Calculated properties

- triclinic Ni4Pt3Co3Fe2 (space group #2): HSE06 (remark: doubtful: it includes the strain energy of another functional's geometry) mixing energy relative to FePt3Ni2 and FeCo3Ni2 in the P-1 structure -17.58 meV/atom